Simulation summary

When substitutional Zn on the Ni site (next to 2 Co, 2 Mn, 6 Ni and 2 Pd) in tetragonal MnCoPd3Ni3 [P4mm] (on 1 of 12 sublattice sites) is calculated with MACE-MPA-0 (machine-learned potential), the substitution energy is -0.42 eV.
When Ni substituting for Pt in Sc4RhPt2Pd [R-3m] (1 in 8) is calculated with PBEsol, the substitution energy is 1.53 eV.
We ran rev-vdW-DF2 on Cs substituting for Ba in BaW2O6 [C2/m] (1 in 4) (remark: doubtful: it includes the strain energy of another functional's geometry) and found that its substitution energy is 4.28 eV.
We ran HSE06 on substitutional Fe on the Mg site in karrooite (MgTi2O5) [Cmcm] (on 1 of 6 sublattice sites) (remark: doubtful: it includes the strain energy of another functional's geometry) and found that its substitution energy is 2.67 eV.
When substitutional Mo on the vanadium site in tetragonal VW2GeSi5 [I4mm] (on 1 of 4 sublattice sites) is calculated with r2SCAN, the substitution energy is -0.08 eV.
We ran PBEsol+D3 on substitutional Ga on the Si site in trigonal Mg3ZnSi2O8 [P-3m1] (on 1 of 6 sublattice sites) (remark: doubtful: it includes the strain energy of another functional's geometry) and found that its substitution energy is 5.18 eV.
When substitutional Mg on the Ca site in orthorhombic CaYAu2Ga4 [Amm2] (on 1 of 4 sublattice sites) is calculated with PBEsol, the substitution energy is 1.20 eV.
We ran r2SCAN on substitutional Cd on the Bi site (site 2 of 2) in trigonal GeBi4Te7 [P-3m1] (on 1 of 12 sublattice sites) (remark: doubtful: it includes the strain energy of another functional's geometry) and found that its substitution energy is 0.36 eV.
When substitutional H on the O site in tetragonal HfGeO4 [I4_1/a] (on 1 of 16 sublattice sites) is calculated with r²SCAN+D3(BJ)-ATM (remark: doubtful: it includes the strain energy of another functional's geometry), the substitution energy is 5.53 eV.
We ran HSE06 on substitutional Bi on the Se site in fischesserite (Ag3AuSe2) (on 1 of 8 sublattice sites) (remark: doubtful: it includes the strain energy of another functional's geometry) and found that its substitution energy is 1.41 eV.
We ran AM05 on Mn substituting for Ni in PdNi2S4 [I41/amd] (1 in 8) (remark: doubtful: it includes the strain energy of another functional's geometry) and found that its substitution energy is -0.60 eV.
When substitutional Pb on the Ge site in orthorhombic Ag2CdGeS4 [Pna2_1] (on 1 of 4 sublattice sites) is calculated with HSE06, the substitution energy is 1.24 eV.
When substitutional Rh on the W site in orthorhombic WP2 [Cmc2_1] (on 1 of 12 sublattice sites) is calculated with r²SCAN+rVV10+SOC, the substitution energy is 0.60 eV.
When substitutional Bi on the Mg site in hexagonal MgMoN2 [P6_3/mmc] (on 1 of 8 sublattice sites) is calculated with PBEsol, the substitution energy is 7.75 eV.
When substitutional Ge on the In site in orthorhombic MgLa3Pt2AuIn2 [Amm2] (on 1 of 8 sublattice sites) is calculated with r²SCAN+D3(BJ)-ATM (remark: doubtful: it includes the strain energy of another functional's geometry), the substitution energy is 0.13 eV.
When B substituting for Sn in stannite Cu2HgSnSe4 [I-42m] (1 in 4) is calculated with LDA (remark: doubtful: it includes the strain energy of another functional's geometry), the substitution energy is 1.14 eV.